Computed values

- α-cristobalite SiO2(101) with 4.9 single silanols per nm², reaction O-H* + ZnMe2 → O-ZnMe* + CH4 (first ligand exchange), 1.63 nm² cell: transition-state theory on rev-vdW-DF2//r2SCAN+rVV10 (remark: r2SCAN+rVV10 missed its lab check on barriers) log10 of the rate constant of crossing the barrier in s⁻¹ (from the adsorbed state, 300 °C) 7.9, log10 of the rate constant of crossing the barrier in s⁻¹ (from the adsorbed state, 400 °C) 8.5